DFT results

Calculations on Fe2MoTe6 (C2/m, monoclinic) with r2SCAN+rVV10 yield a mean distance between the iron site and the 8 closest atoms of 2.736 Å.